Computed values

At the MACE-MPA-0 (machine-learned potential) level, orthorhombic W3Ag2 (#69) shows a cell volume per atom of 16.8 Å^3/atom.